Calculated properties

Task: estimate the r²SCAN+rVV10 result for a cluster of 3 zinc atoms on the ruthenium (0001) surface with a quarter monolayer of oxygen ordered (2×2) in hcp hollow sites (lowest form found, unreacted with the surface) (remark: this method missed its lab check; the slab's magnetism may be an artefact).
Answer: −E_form per atom of the adsorbed cluster, relative to isolated adatoms (positive = stable) 0.16 eV, detachment energy of one atom to an isolated adatom 0.14 eV, energy per atom above the bulk-metal reference 0.04 eV and per-atom atomization energy of the supported cluster, to free atoms and the bare surface 1.64 eV

Q: What does rev-vdW-DF2 give for a 6-atom Co cluster on Si(111), with one CH3 on each top Si atom (lowest form found, unreacted with the surface) (remark: the same calculation in r2SCAN+rVV10 missed its lab check; may include a change of the surface itself; an atom lies within the surface; the lowest form lies wholly beneath the top layer; a larger cell may hold a lower, longer shape)?
A: The −E_form per atom of the adsorbed cluster, relative to isolated adatoms (positive = stable) is 1.09 eV, the detachment energy of one atom to an isolated adatom is 2.29 eV, the energy per atom above the bulk-metal reference is 0.46 eV, the per-atom atomization energy of the supported cluster, to free atoms and the bare surface is 4.71 eV, the energy required to break up into separate 4- and 2-atom clusters on the surface is 3.29 eV and the energy required to break up into separate 3- and 3-atom clusters on the surface is 3.27 eV.

Q: What does rev-vdW-DF2 give for Bi_3 cluster on the clean GaN(10-10) surface (lowest form found, unreacted with the surface) (remark: the same calculation in r2SCAN+rVV10 missed its lab check)?
A: The −E_form per atom of the adsorbed cluster, relative to isolated adatoms (positive = stable) is 0.64 eV, the detachment energy of one atom to an isolated adatom is 0.46 eV and the per-atom atomization energy of the supported cluster, to free atoms and the bare surface is 2.91 eV.

Task: estimate the r²SCAN+rVV10 result for Ta_2 adsorbed on the (2×1) O/Mo(110) surface with 0.50 ML O in triply coordinated sites (lowest form found, including any reaction with the surface) (remark: this method missed its lab check; it reacts with the surface, and a lower structure may well be missing).
Answer: −E_form per atom of the adsorbed cluster, relative to isolated adatoms (positive = stable) 1.24 eV, energy per atom above the bulk-metal reference 0.17 eV and per-atom atomization energy of the supported cluster, to free atoms and the bare surface 8.13 eV